{"formula": "P42/ncm AuI(001) on P63/mmc AgAlO2(10-10)", "xc": "r2SCAN+rVV10 with HSE06 band edges", "valence-band offset (AuI minus AgAlO2) [eV]": 1.21, "conduction-band offset (AuI minus AgAlO2) [eV]": 0.435}
{"formula": "1L-MoSe2/1L-Mo0.25W0.75S2", "xc": "r2SCAN+rVV10", "areal binding energy [meV Å⁻²]": 17.6, "interface spacing [Å]": 3.48, "interface dipole Δ [eV]": -0.0141}
{"formula": "trigonal Si3N4(10-10)/pyroxene-type BiGaO3(001) heterostructure", "xc": "r2SCAN+rVV10 with HSE06 band edges", "valence-band offset (Si3N4 minus BiGaO3) [eV]": 0.287, "conduction-band offset (Si3N4 minus BiGaO3) [eV]": 3.49}
{"formula": "SiO2(101) [P4_12_12]/palmierite-type Ba3P2O8(0001) junction", "xc": "r2SCAN+rVV10", "work of interfacial separation [J m⁻²]": 0.380, "smallest cross-interface atomic separation [Å]": 2.60, "interface dipole Δ [eV]": 2.61}
{"formula": "hexagonal PbI2(0001) [4H polytype]/cubic Ge(111) junction", "xc": "r2SCAN+rVV10", "work of interfacial separation [J m⁻²]": 0.265, "smallest cross-interface atomic separation [Å]": 3.22, "interface dipole Δ [eV]": -0.496}
{"formula": "cubic CaO(100)/anti-Ruddlesden-Popper Ca4P2O(001) heterostructure", "xc": "r2SCAN+rVV10 with HSE06 band edges", "valence-band offset (CaO minus Ca4P2O) [eV]": -2.14, "conduction-band offset (CaO minus Ca4P2O) [eV]": 1.13}
{"formula": "Pm-3m SrHg(110) on Pnma Sn2S3(101)", "xc": "r2SCAN+rVV10", "smallest cross-interface atomic separation [Å]": 2.77, "interface dipole Δ [eV]": -1.40}
{"formula": "Ca4Ge3Si", "sg": "Pm, no. 6", "xc": "r2SCAN meta-GGA", "E_form [eV atom⁻¹]": -0.70}
{"formula": "Fm-3m CaO(100) on P-421m BaS3(001)", "xc": "r2SCAN+rVV10", "work of interfacial separation [J m⁻²]": 0.247, "smallest cross-interface atomic separation [Å]": 3.09, "interface dipole Δ [eV]": -0.168}
{"formula": "P63/mmc BaNiO3(10-10) on P42/mnm TiO2(101)", "xc": "r2SCAN+rVV10", "work of interfacial separation [J m⁻²]": 0.625, "smallest cross-interface atomic separation [Å]": 2.35, "interface dipole Δ [eV]": -2.37}
{"formula": "cubic Pd3Sn(100)/cubic CaS(100) junction, coincidence cell 2", "xc": "r2SCAN+rVV10", "remark": "this method failed a lab check: work of separation", "work of interfacial separation [J m⁻²]": 1.38}
{"formula": "antifluorite Li2O(111)/4H SiC(11-20) heterostructure", "xc": "r2SCAN+rVV10 with HSE06 band edges", "valence-band offset (Li2O minus SiC) [eV]": -1.08, "conduction-band offset (Li2O minus SiC) [eV]": 2.44}
{"formula": "InGaAs (68.75% In)–InAlAs (68.75% In) heterointerface on In0.625Al0.375As(001)", "xc": "HSE06 + SOC", "conduction-band offset (In0.6875Al0.3125As minus In0.6875Ga0.3125As) [eV]": 0.377, "valence-band offset (In0.6875Ga0.3125As minus In0.6875Al0.3125As) [eV]": 0.149, "calculated Eg(In0.6875Ga0.3125As) [eV]": 0.464, "calculated Eg(In0.6875Al0.3125As) [eV]": 0.990}
{"formula": "Fm-3m Co2FeAl(100) on P63mc BeO(10-10)", "xc": "r2SCAN+rVV10", "remark": "this method failed a lab check: work of separation", "work of interfacial separation [J m⁻²]": 1.30}
{"formula": "IrTe2/GeSe monolayer", "xc": "r2SCAN+rVV10 with HSE06 band edges", "remark": "this method failed a lab check: a barrier's change between two contacts, against spectra", "n-type SBH [eV]": 1.51, "p-type SBH [eV]": 0.357}
{"formula": "Fm-3m SrCl2(110) on I-42d CuInS2(101)", "xc": "r2SCAN+rVV10 with HSE06 band edges", "valence-band offset (SrCl2 minus CuInS2) [eV]": -2.88, "conduction-band offset (SrCl2 minus CuInS2) [eV]": 2.58}
{"formula": "Ba4As2Br", "sg": "I-42d", "xc": "r2SCAN+rVV10", "E_form [eV atom⁻¹]": -1.52}
{"formula": "trigonal SnS2(0001)/monoclinic Ag2SiS3(10-1) junction", "xc": "r2SCAN+rVV10", "work of interfacial separation [J m⁻²]": 0.230, "smallest cross-interface atomic separation [Å]": 2.55, "interface dipole Δ [eV]": -0.132}
{"formula": "orthorhombic CoGe2(110) on trigonal MgCl2(0001)", "xc": "r2SCAN+rVV10 with HSE06 band edges", "remark": "this method failed a lab check: a barrier's change between two metals on one substrate", "n-type SBH [eV]": 2.38, "p-type SBH [eV]": 4.62}
{"formula": "In0.0625Ga0.9375As0.5625Sb0.4375–In0.1875Al0.75Ga0.0625As0.6875Sb0.3125 heterointerface on InP(001)", "xc": "HSE06 + SOC", "conduction-band offset (In0.1875Al0.75Ga0.0625As0.6875Sb0.3125 minus In0.0625Ga0.9375As0.5625Sb0.4375) [eV]": 0.560, "valence-band offset (In0.0625Ga0.9375As0.5625Sb0.4375 minus In0.1875Al0.75Ga0.0625As0.6875Sb0.3125) [eV]": 0.406, "calculated Eg(In0.0625Ga0.9375As0.5625Sb0.4375) [eV]": 0.648, "calculated Eg(In0.1875Al0.75Ga0.0625As0.6875Sb0.3125) [eV]": 1.61}
{"formula": "1L-BiI3/1L-WSi2N4", "xc": "r2SCAN+rVV10 with HSE06 band edges", "conduction-band offset (BiI3 minus WSi2N4) [eV]": -1.70}
{"formula": "niobium(III) nitride", "sg": "I4_1md, no. 109", "xc": "r2SCAN meta-GGA", "net spin moment [μ_B/atom]": 0.00}
{"formula": "monoclinic Ta2Se3(10-1)/trigonal La2O3(0001) junction", "xc": "r2SCAN+rVV10", "remark": "this method failed a lab check: work of separation", "work of interfacial separation [J m⁻²]": 0.849}
{"formula": "B2 nickel monoaluminide", "sg": "Pm-3m, no. 221", "xc": "r2SCAN meta-GGA", "W_adh with a sapphire (0001) substrate from r²SCAN [J m⁻²]": 1.63, "interfacial energy with sapphire(0001) (r2SCAN) [J m⁻²]": 2.42, "wetting ratio Wa/Wc on α-Al₂O₃(0001) from the r2SCAN meta-GGA": 0.38}
{"formula": "AlP(001)/Pt interface", "xc": "r2SCAN with HSE06 band edges", "remark": "this method failed a lab check: a barrier's change between two contacts on one III–V crystal; this method failed a lab check: a barrier's change between two nitrides or other such compounds on Si or Ge", "n-type SBH [eV]": 0.960, "p-type SBH [eV]": 1.30}
{"formula": "CaHf3N4", "sg": "R-3m, no. 166", "xc": "r2SCAN meta-GGA", "volume per atom [Å^3/atom]": 12.2}
{"formula": "hexagonal WC(10-11)/hexagonal Hf5Al3N(10-10) junction", "xc": "r2SCAN+rVV10", "work of interfacial separation [J m⁻²]": 3.92, "smallest cross-interface atomic separation [Å]": 2.06, "contact potential difference V_CPD [eV]": -0.536}
{"formula": "cubic KBr(100)/tetragonal AgYTe2(001) junction, coincidence cell 2", "xc": "r2SCAN+rVV10", "work of interfacial separation [J m⁻²]": 0.274, "smallest cross-interface atomic separation [Å]": 3.02, "interface dipole Δ [eV]": -1.41}
{"formula": "Ir on an a-ZrO2 substrate", "xc": "r2SCAN meta-GGA", "remark": "a learned potential made the glass; this method failed a lab check: effective work function on HfO₂", "metal gate effective work function [eV]": 4.80}
{"formula": "ZnMnO2", "sg": "Pna2_1, no. 33", "xc": "HSE06 hybrid DFT", "calculated Eg [eV]": 2.17}
{"formula": "Fm-3m NaCl(110) on Pnma LaGaO3(100)", "xc": "r2SCAN+rVV10 with HSE06 band edges", "valence-band offset (NaCl minus LaGaO3) [eV]": -0.396, "conduction-band offset (NaCl minus LaGaO3) [eV]": 0.786}
{"formula": "cubic AgBr(100)/orthorhombic BaZnOS(010) heterostructure", "xc": "r2SCAN+rVV10 with HSE06 band edges", "valence-band offset (AgBr minus BaZnOS) [eV]": -0.0187, "conduction-band offset (AgBr minus BaZnOS) [eV]": -1.45}